DFT results

SevenNet-l3i5 (machine-learned potential) predicts that LaSc2NO2 (#164) has a bulk modulus of 147 GPa. HSE06 hybrid DFT gives magnesium copper phosphide (MgCuP) (#186) a calculated band gap of 1.00 eV. HSE06 hybrid DFT gives Sn3PtS7Te (#160) a calculated widest gap near the Fermi level of 1.081 eV and a calculated gap between filled and empty levels of 1.081 eV. r2SCAN+SOC predicts that a neutral interstitial C atom (C_{i}) in Hf-Pd-Al compound HfPd14Al (#123) (32-atom cell) has a density of states within about 0.4 eV of the Fermi level of 0.774 states/eV per atom.